First-principles data

* Ga₂GeO₅ [P1̄]: r2SCAN+rVV10 shear modulus 87 GPa, Young's modulus 221 GPa